r2SCAN+SOC gives La2Rh4CuSn3 (space group P-4m2) a density of states within about 0.4 eV of the Fermi energy of 0.577 states/eV per atom.